stack of Pt₃In on iridium on rhenium (0001) at 250 °C under a strain of +2% by RPBE harmonic vibrations -> C–O stretching wavenumber of CO adsorbed at a top site 2051 cm⁻¹
KLaBe₃O₅(0001) slab (P321) by r2SCAN+rVV10 -> ionisation energy 3.79 eV
4H polytype of SiC containing 10^20.15 Al dopant atoms/cm³ after 2200 °C growth in a 10^−1 bar hydrogen ambient with anion share 1 followed by annealing at 1200 °C by r2SCAN (remark: hydrogen from H2 or its compound with the anion, whichever gives it the lower chemical potential) -> log10 of the free hole concentration p in cm⁻³ 19.66, log10(compensating charge concentration [cm^-3]) 15.57, chemical potential excess over saturation -0.535 eV
Sr₃GaAlAs₄ (C2) by the study of doping limits (r2SCAN+rVV10, against HSE06's band edges) -> p-type doping limit above the VBM -0.39 eV, n-type doping limit below the conduction band minimum 0.23 eV
CdSb₂O₄ (Pbcn) by r2SCAN+D4 -> ρ 5.78 g/cm^3
TiRe (B₂) phase at Re richness 0.2 by PBE -> average surface energy 1.64 J m-2, average of the surface stress 0.0501 N/m
Li₃AgCl₄ (P4̄3m) by r2SCAN -> self-trapping energy of the hole polaron 0.57 eV, self-trapped hole level depth 1.31 eV
PbCu₂SiS₄ (I4̄2m) by r2SCAN -> ρ 5.08 g/cm^3, E_hull (compound itself excluded from the hull) 50 meV/atom, atomisation energy per atom 3.92 eV/atom; vs measured: PbCu2SiS4 (α, trigonal): density 5.0664 g/cm³ (calculated from X-ray cell)